Computed values

Q: What does r²SCAN+rVV10 give for the reaction Ru(EtCp)(dmpd) → C14H19Ru* + H* (by C-H scission, with the H going to the surface's N; Ru(EtCp)(dmpd) = (2,4-dimethylpentadienyl)(ethylcyclopentadienyl)ruthenium) on bare cubic TaN(100), distorted (1.54 nm² cell) (remark: a structure isn't fully relaxed; the ideal slab's distortion is peculiar to this cell)?
A: The Bader charge of the reacting Ta atom at the transition state is 2.30 e, the Bader charge of the reacting N atom at the transition state is -1.66 e, the Bader charge of the reacting C atom at the transition state is -0.64 e and the Bader charge of the reacting H atom at the transition state is 0.34 e.